First-principles data

Calculations on the gas-phase dissociation SiCl2(NCMe) → SiCl2 + MeCN (NCMe: acetonitrile) with ωB97M-V//ωB97X-D3(BJ) (remark: not checked against measurements) yield a bond dissociation energy at 0 K of 0.41 eV.
Calculations on the gas-phase dissociation ZnMe(O2CH) → Zn(O2CH) + CH3 with CCSD(T)//ωB97X-D3(BJ) (remark: not checked against measurements) yield a bond dissociation energy at 0 K of 3.22 eV.
With CCSD(T)//ωB97X-D3(BJ), we obtain for the gas-phase dissociation BMe2(SiCl3) → BMe2 + SiCl3 (remark: not checked against measurements) a bond dissociation energy at 0 K of 3.87 eV.
Calculations on the gas-phase dissociation Al(iBu)Cl2 → AlCl2 + iBu with CCSD(T)//ωB97X-D3(BJ) (remark: not checked against measurements) yield a bond dissociation energy at 0 K of 3.44 eV.